gallium niobate (C2/m) was studied in r2SCAN, where its rms displacement along one axis at 0 K (Ga) equals 0.036 Å, its rms displacement along one axis at 0 K (Nb) equals 0.031 Å and its rms displacement along one axis at 0 K (O) equals 0.056 Å.